DFT results

## RuRhCo2Al4 (I4/mmm, tetragonal)
BEEF-vdW results
heat of formation: -0.75 eV per atom

## KCoSe2 (C2/c, monoclinic)
GGA-PBEsol results
remark: not the ground state
heat of formation: -0.57 eV per atom

## Sr3Al2Sn4 (C2/m, monoclinic)
HSE06 hybrid DFT results
heat of formation: -0.51 eV per atom

## Ba4SbAsBr2 (I-4m2, tetragonal)
PET-OMat-S (machine-learned potential) results
heat of formation: -1.60 eV per atom

## KSbF6 (R-3, rhombohedral)
HSE06 hybrid DFT results
heat of formation: -2.65 eV per atom

## Pt4NiAl2Co3 (Amm2, orthorhombic)
r2SCAN meta-GGA results
remark: doubtful: it includes the strain energy of another functional's geometry
heat of formation: -0.48 eV per atom

## Zr2PdMn3Al2 (P3m1, trigonal), spin-polarized, FM
MS0 results
remark: doubtful: it includes the strain energy of another functional's geometry
heat of formation: -0.33 eV per atom

## CaLaAuSSe2 (Cmcm, orthorhombic)
WC results
heat of formation: -1.57 eV per atom